Compound	System	Functional	Remark	Result
single Ru adatom on one pseudomorphic layer of Zn grown on Cu(100)	-	transition-state theory on PBEsol with r2SCAN+rVV10's prefactor	not checked against measurements; the adatom is metastable, as it's lower once it enters or rearranges the surface; the adatom is partly embedded, or the surface buckles under it; probably depends on the cell's size; functionals disagree on its spin; the added element's arrangement is assumed; the prefactor is assumed, and may be tenfold off	site-exchange rate per path with a top-layer atom, 25 °C 16000 s⁻¹; site-exchange rate per path with a top-layer atom, 100 °C 750000 s⁻¹; site-exchange rate per path with a top-layer atom, 250 °C 6.2e+07 s⁻¹; site-exchange rate per path with a top-layer atom, 400 °C 7.1e+08 s⁻¹
hydroxylated β-Ga2O3(010) at a terminal OH coverage of 5.8 nm⁻² and a bridging OH coverage of 5.8 nm⁻²	Cl atom (in AlCl2; bonded to Al, and to Ga of the surface; accepting an H bond from O) of the adsorbed product of the step O-H* + AlCl3 → O-AlCl2* + HCl, θ = 0.73 nm⁻²	r2SCAN on r2SCAN+rVV10 geometries	the product may have lower forms	Q_Bader of Cl (ground state) -0.76 e; Bader charge of Cl with the core hole (hole charge included) -0.01 e; change in adsorbate Bader electron population from the ground state to the core-hole state (overestimates electron transfer) 0.21
Br/Si(100)-(2×1) (two Br per dimer, one on each atom)	one impact of a neutral 50 eV Ar atom, incident at 30° from the normal, on a line that passes 1.79 Å from Br 2.1 Å above the top and 1.40 Å from Si at the top, slab at 0 K	RPBE on r2SCAN geometries	not checked against measurements; one trajectory, not a mean	lasting change in total energy on going from the undisturbed target and free incident particle to the relaxed target plus any departed particles at rest 3.19 eV
bilayer of GaSe-type Ga2SeTe (Se-Ga-Ga-Te from the bottom) in AbbA BccB stacking	anion positions in capital letters, lowest atomic plane first	r2SCAN+rVV10	-	vertical separation between the closest atomic planes of neighboring layers 3.400 Å; rigid-layer shear mode frequency 12.9 cm^-1; interlayer breathing frequency ω_LB in the rigid-layer model 22.6 cm^-1